Bi at the Σ9 (221)[1-10] symmetric tilt grain boundary in bcc Mo, substituting for Mo 1.8 Å from the boundary plane, one solute atom per 0.89 nm² by r2SCAN meta-GGA (remark: this method missed its lab check) => segregation energy relative to a substitutional site in bulk Mo (negative = favorable segregation) -1.05 eV